{"compound": "single-layer CuInP2S6 with the CuInP2S6 structure", "system": "at +2% biaxial strain, uniform polarization reversal at fixed lattice, starting with the dipole pointing up, s is the path length over all atoms", "method": "r²SCAN+rVV10", "remark": "not checked against measurements", "height of the mobile cation above the layer's middle at s = 0.36 Å [Å]": 1.12, "height of the mobile cation above the layer's middle at s = 0.65 Å [Å]": 0.90, "height of the mobile cation above the layer's middle at s = 1.05 Å [Å]": 0.55, "height of the mobile cation above the layer's middle at s = 1.49 Å [Å]": 0.25, "height of the mobile cation above the layer's middle at s = 1.74 Å [Å]": 0.21, "height of the mobile cation above the layer's middle at s = 2.01 Å [Å]": 0.00}